Y2Ga3Sn3 [Pmmm] | DFT (r2SCAN) | free-carrier plasma energy without interband screening 5.90 eV | unscreened plasma energy (minimum over polarisation directions) 4.88 eV | lowest volume plasmon energy Ep 13.94 eV | localized surface plasmon resonance quality factor −ε1/ε2 at 633 nm 0.60 | solar absorptance of an opaque sample 26 % | T_lum (film thickness 10 nm) 14 %
Ag3Hg2In3Te8 [P-4] | r²SCAN+rVV10 | hole effective mass in the ab plane 0.49 m_0 | c-axis hole effective mass 0.43 m_0
Sr2Mg3Zn [R-3m] | DFT (r2SCAN) | mean Sr Bader volume 23.7 Å3 | mean Mg Bader volume 27.8 Å3 | mean Zn Bader volume 42.8 Å3
ZrNb3Mn8 [Cm] | DFT (r2SCAN) | enthalpy of formation -0.06 eV/atom